DFT results

* Ba2MgSn3 (space group Cm): r2SCAN g(EF) 0.099 per eV per atom
* PtAu2Sn2Sb2 (space group C2/m): r2SCAN g(EF) 0.44 per eV per atom
* ScWB4 (space group Immm): r2SCAN g(EF) 0.27 per eV per atom
* Y5SiTe4 (space group I4/m): r²SCAN+rVV10 g(EF) 0.48 per eV per atom